DFT results

crystal	symmetry	system	functional	remark	highest-frequency Γ mode without LO–TO splitting [cm^-1]
In3GaP3As	Pm	-	PET-OMAD-S+D3(BJ) (machine-learned potential)	without LO-TO splitting	355
BaGeAs2O8	C2/m	-2% biaxial strain in the (001) plane	PBEsol	without LO-TO splitting	907
BaZnO2	P3121	-3% uniaxial strain along [1-100]	PET-MAD-S 1.6 (machine-learned potential)	without LO-TO splitting	654
AgLiCdO2	C2/m	-	MACE-MPA-0+D3(BJ) (machine-learned potential)	without LO-TO splitting	566